First-principles data

amorphous InGaZnO4 with a low mass density of 5.24 g cm⁻³, Zn atom (bonded to 4 O; 3.72 Å from the defect) at an O vacancy (charge 0; the missing O was bonded to 1 Ga and 2 Zn; nearest metals Ga at 1.6 Å, Zn at 1.7 Å, Zn at 2.1 Å, Zn at 2.9 Å and Ga at 3.0 Å) / HSE06 on r2SCAN geometries (remark: such values missed their lab check; a learned potential made the glass; includes a lasting rearrangement of the glass) / C_Q(⁶⁷Zn) 24.4 MHz
a-InGaZnO (In:Ga:Zn = 1:1:4), Zn atom (bonded to 4 O at 1.96 to 2.01 Å), quenched structure 2, no defects / LAK on r2SCAN geometries (remark: such values missed their lab check; a learned potential made the glass; the sign means little, as η is near 1) / C_Q(⁶⁷Zn) 13.0 MHz
amorphous In-Ga-Zn oxide (In:Ga:Zn = 5:1:3), Zn atom (bonded to 4 O; 3.60 Å from the defect) at interstitial H (charge +1; as a hydroxyl; nearest metals In at 2.5 Å, In at 2.5 Å, In at 3.0 Å, In at 3.0 Å and In at 3.0 Å) / HSE06 on r2SCAN geometries (remark: such values missed their lab check; a learned potential made the glass) / C_Q(⁶⁷Zn) -24.2 MHz
amorphous Ga-Zn-O with Ga:Zn = 1:5, Zn atom (bonded to 4 O; 2.88 Å from the defect) at an O vacancy holding two H (charge 0; as two H on metals; the missing O was bonded to 4 Zn; nearest metals Zn at 1.7 Å, Zn at 1.8 Å, Zn at 2.8 Å, Zn at 2.9 Å and Zn at 3.7 Å) / r2SCAN (remark: such values missed their lab check; a learned potential made the glass) / C_Q(⁶⁷Zn) 37.9 MHz / EFG tensor asymmetry 0.75
a-InGaZnO (In:Ga:Zn = 1:1:2), Zn atom (bonded to 4 O; 3.29 Å from the defect) at an O vacancy (charge 0; the missing O was bonded to 2 In and 2 Zn; nearest metals Zn at 1.7 Å, In at 2.2 Å, In at 2.6 Å, Zn at 3.0 Å and Ga at 3.1 Å) / LAK on r2SCAN geometries (remark: such values missed their lab check; a learned potential made the glass) / C_Q(⁶⁷Zn) -24.2 MHz
amorphous In-Ga-Zn oxide (In:Ga:Zn = 2:1:1), Zn atom (bonded to 4 O at 1.92 to 1.99 Å), defect-free, quenched sample 4 / LAK on r2SCAN geometries (remark: such values missed their lab check; a learned potential made the glass) / C_Q(⁶⁷Zn) -4.9 MHz
a-InGaZnO (In:Ga:Zn = 4:1:1), Zn atom (neighbours O at 1.91, 2.02, 2.16 and 2.16 Å; H at 1.73 Å; nearest metal In at 2.98 Å; 1.73 Å from the defect) at an O vacancy holding one H (charge -1; as H on metal; the missing O was bonded to 2 In, 1 Ga and 1 Zn; nearest metals Zn at 1.8 Å, In at 1.8 Å, Zn at 2.5 Å, In at 2.7 Å and In at 3.5 Å) / r2SCAN (remark: such values missed their lab check; a learned potential made the glass; it may ionize in a larger cell; metals trap two of the electrons, and in HSE06 such forms are almost never as stable as charge +1; the sign means little, as η is near 1) / C_Q(⁶⁷Zn) 19.1 MHz / EFG tensor asymmetry 0.89
a-InGaZnO (In:Ga:Zn = 1:3:6), Zn atom (bonded to 5 O; 2.65 Å from the defect) at an O vacancy holding one H (charge +1; as H on metal; the missing O was bonded to 1 Ga and 2 Zn; nearest metals Ga at 1.8 Å, Zn at 1.9 Å, Zn at 2.3 Å, Zn at 2.6 Å and Ga at 3.3 Å) / r2SCAN (remark: such values missed their lab check; a learned potential made the glass) / C_Q(⁶⁷Zn) 23.7 MHz / EFG tensor asymmetry 0.57
a-InGaZnO (In:Ga:Zn = 5:1:6), Zn atom (bonded to 4 O at 1.91 to 2.09 Å), quenched structure 4, no defects / LAK on r2SCAN geometries (remark: such values missed their lab check; a learned potential made the glass) / C_Q(⁶⁷Zn) 21.9 MHz
amorphous In-Ga-Zn oxide (In:Ga:Zn = 4:2:3), Zn atom (neighbours O at 1.96, 1.96 and 1.98 Å; H at 1.65 Å; nearest metal Ga at 3.03 Å; 1.65 Å from the defect) at an O vacancy holding one H (charge -1; as H on metal; the missing O was bonded to 1 In, 1 Ga and 1 Zn; nearest metals Ga at 1.4 Å, In at 1.8 Å, Zn at 2.2 Å, In at 3.2 Å and Zn at 3.3 Å) / r2SCAN (remark: such values missed their lab check; a learned potential made the glass; it may ionize in a larger cell; metals trap two of the electrons, and in HSE06 such forms are almost never as stable as charge +1) / C_Q(⁶⁷Zn) 17.0 MHz / EFG tensor asymmetry 0.53
amorphous In-Zn-O with In:Zn = 1:1, Zn atom (bonded to 4 O at 1.91 to 2.03 Å), quenched structure 2, no defects / r2SCAN (remark: such values missed their lab check; a learned potential made the glass) / C_Q(⁶⁷Zn) -13.3 MHz / EFG tensor asymmetry 0.71
amorphous Ga-Zn-O with Ga:Zn = 1:2, Zn atom (bonded to 4 O; 2.32 Å from the defect) at interstitial H (charge -1; as H on metal; nearest metals Ga at 1.5 Å, Zn at 2.2 Å, Zn at 2.3 Å, Zn at 2.9 Å and Zn at 3.4 Å) / HSE06 on r2SCAN geometries (remark: such values missed their lab check; a learned potential made the glass; usually not the lowest form at this charge; the sign means little, as η is near 1) / C_Q(⁶⁷Zn) 21.5 MHz